Na₅SrNbP₄ in Cmc2₁ / HSE / magnetic moment: 0.00 Bohr magnetons per atom